DFT results

## bare W(110), reaction MoCl5 → MoCl4* + Cl* at a full inhibitor layer of hexafluoroacetylacetone (enol) (bound by Hhfac → C5HO2F6* + ½ H2; 2.0 per nm²), less one molecule per cell,, 1.48 nm² cell
rev-vdW-DF2//r2SCAN+rVV10 results
remark: not checked against measurements; from a constrained structure, not a true saddle
transition-state energy relative to the separated reactants: -5.66 eV
shift of the transition-state energy by the inhibitor, inhibited less uninhibited surface, each at its best site: 0.48 eV

## amorphous Si3N4 with 4.3 NH2 and 4.3 NH per nm², reaction [C2H3O2]* + Mo(MeCp)(CO)2(NO) → [C2H3O2]Mo(MeCp)(CO)(NO)* + CO (Mo(MeCp)(CO)2(NO) = dicarbonyl(methylcyclopentadienyl)(nitrosyl)molybdenum) at a full inhibitor layer of acetic acid (bound by AcOH + NH2* → C2H3O2* + NH3; 4.3 per nm²), 1.16 nm² cell
rev-vdW-DF2//r2SCAN+rVV10 results
remark: not checked against measurements; an unconfirmed saddle; its edge-sharing tetrahedra may be unusually reactive; one patch of a glass that a learned potential made; the slab has a lower form
transition-state energy relative to the separated reactants: 1.16 eV
barrier height measured from the adsorbed state: 1.91 eV

## Ru (0001), bare, reaction HfCpCl3 → Hf(C5H5)Cl2* + Cl* (HfCpCl3 = trichloro(cyclopentadienyl)hafnium) at a full inhibitor layer of butanethiol (bound by BuSH → C4H9S* + ½ H2; 5.7 per nm²), less one molecule per cell,, 1.57 nm² cell
r2SCAN+rVV10 results
remark: not checked against measurements; the inhibitors move aside, over an unknown barrier; the top may be a constrained point on the way into the layer
transition-state energy relative to the separated reactants: 0.64 eV
shift of the transition-state energy by the inhibitor, inhibited less uninhibited surface, each at its best site: 3.52 eV

## TiN (100), bare, reaction WCl5 → WCl4* + Cl* at a full inhibitor layer of acetylacetone (enol) (bound by Hacac → C5H7O2* + ½ H2; 3.4 per nm²), less one molecule per cell,, 1.78 nm² cell
optB88-vdW//r2SCAN+rVV10 results
remark: not checked against measurements; from a constrained structure, not a true saddle
transition-state energy relative to the separated reactants: -2.55 eV
barrier height measured from the adsorbed state: 0.01 eV
shift of the transition-state energy by the inhibitor, inhibited less uninhibited surface, each at its best site: 1.91 eV

## amorphous SiO2 with 4.1 OH per nm², reaction Mo(cht)(CO)3 → Mo(cht)(CO)2* + CO (Mo(cht)(CO)3 = tricarbonyl(cycloheptatriene)molybdenum) at a full inhibitor layer of acetic acid (bound by AcOH + OH* → C2H3O2* + H2O; 3.4 per nm²), 1.45 nm² cell
r2SCAN+rVV10 results
remark: not checked against measurements; a spectator ligand has slipped on or left its metal; a structure isn't fully relaxed; from a constrained structure, not a true saddle; one patch of a glass that a learned potential made; the slab has a lower form
transition-state energy relative to the separated reactants: 1.58 eV
barrier height measured from the adsorbed state: 2.34 eV
shift of the transition-state energy by the inhibitor, inhibited less uninhibited surface, each at its best site: 0.90 eV

## amorphous Al2O3 with 7.2×10¹⁴ OH/cm², reaction [C4H12NSi]* + Ru(tmm)(CO)3 → [C4H12NSi]Ru(tmm)(CO)2* + CO (Ru(tmm)(CO)3 = tricarbonyl(trimethylenemethane)ruthenium) at a full inhibitor layer of bis(dimethylamino)dimethylsilane (bound by SiMe2(NMe2)2 + H* → SiC4H12N* + C2H7N; 1.8 per nm²), 1.11 nm² cell
rev-vdW-DF2//r2SCAN+rVV10 results
remark: not checked against measurements; an unconfirmed saddle; one patch of a glass that a learned potential made; the slab has a lower form
transition-state energy relative to the separated reactants: 1.58 eV
barrier height measured from the adsorbed state: 2.07 eV

## bare (001) face of TiSi2 in the C54 structure (Strukturbericht notation), reaction HfCp2Me2 → Hf(C5H5)2Me* + Me* (with further changes of bonds; HfCp2Me2 = bis(cyclopentadienyl)dimethylhafnium), 1.57 nm² cell
optB88-vdW//r2SCAN+rVV10 results
remark: r2SCAN+rVV10 missed its lab check on barriers; a lower path may exist; the slab has a lower form
transition-state energy relative to the separated reactants: -0.76 eV

## Mo (110), bare, reaction Si(OH)(OtBu)3 → C12H27O4Si* + H* (by O-H scission; Si(OH)(OtBu)3 = tris(tert-butoxy)(hydroxy)silane), 1.12 nm² cell
r2SCAN+rVV10 results
remark: this method missed its lab check on barriers; crowded by its periodic images
transition-state energy relative to the separated reactants: -1.59 eV

## Cu (111), bare, reaction Ru(tmm)(CO)3 → Ru(tmm)(CO)2* + CO* (Ru(tmm)(CO)3 = tricarbonyl(trimethylenemethane)ruthenium) at a full inhibitor layer of hexafluoroacetylacetone (enol) (bound by Hhfac → C5HO2F6* + ½ H2; 2.7 per nm²), less one molecule per cell,, 1.48 nm² cell
rev-vdW-DF2//r2SCAN+rVV10 results
remark: not checked against measurements; the inhibitors move aside, over an unknown barrier
transition-state energy relative to the separated reactants: -0.11 eV
barrier height measured from the adsorbed state: 0.44 eV
shift of the transition-state energy by the inhibitor, inhibited less uninhibited surface, each at its best site: -0.04 eV
reaction energy with the products still adsorbed, referenced to the separated reactants: -0.80 eV

## amorphous HfO2 with 6.7×10¹⁴ OH/cm², reaction O-H* + HfCp2Cl2 → O-Hf(C5H5)Cl2* + CpH (HfCp2Cl2 = dichlorobis(cyclopentadienyl)hafnium) at a full inhibitor layer of aniline (bound by aniline + OH* → C6H6N* + H2O; 4.2 per nm²), 1.19 nm² cell
rev-vdW-DF2//r2SCAN+rVV10 results
remark: not checked against measurements; from a constrained structure, not a true saddle; one patch of a glass that a learned potential made
transition-state energy relative to the separated reactants: 5.09 eV
barrier height measured from the adsorbed state: 5.72 eV
shift of the transition-state energy by the inhibitor, inhibited less uninhibited surface, each at its best site: 5.51 eV

## phosphosilicate glass with one P to eight Si (modelled as Si32P4O74), reaction P=O + HF → P(F)-OH of one molecule with one P=O bond, at one 1.46 Å bond picked for a low transition state, with the attacked P bonded to 4 O, and the double bond's O to 1 P
rev-vdW-DF2 on r2SCAN+rVV10 geometries results
remark: barely checked against measurements; the glass is a bond-switching model; other bonds change too; probably about 0.2 eV too low, to judge by coupled cluster on molecules; the highest of 2 saddles
energy of the transition state with respect to the separated reactants (free molecule and glass): 0.04 eV
activation energy Ea from the lowest-energy pre-reaction state at the bond: 0.54 eV

## OH-covered Cu2O(100) (5.6 bridging OH per nm²), a model for native Cu oxide, reaction O-H* + AlMe2(OiPr) → O-AlMe(OiPr)* + CH4 (AlMe2(OiPr) = isopropoxodimethylaluminium), 1.43 nm² cell
r2SCAN+rVV10 results
remark: this method missed its lab check on barriers
transition-state energy relative to the separated reactants: -1.15 eV